Computed values

At the r²SCAN molecular dynamics level, a primary Mo recoil in molybdenum disulphide (2H polytype, bonded to 6 S, 150-atom cell at 0 K, at r2SCAN+rVV10's lattice, kicked about 3° off [-1010], 38° from pointing at a bonded neighbour, on a line that passes 1.5 Å from the S atom 1.9 Å ahead, one trajectory after a recoil of 42.8 eV) shows a recoil atom displacement after 6.14 fs of 0.56 Å, a recoil atom displacement after 10.11 fs of 0.89 Å, a recoil atom displacement after 14.62 fs of 1.22 Å, a recoil atom displacement after 19.99 fs of 1.53 Å, a recoil atom displacement after 31.39 fs of 2.00 Å and a recoil atom displacement after 45.82 fs of 2.40 Å.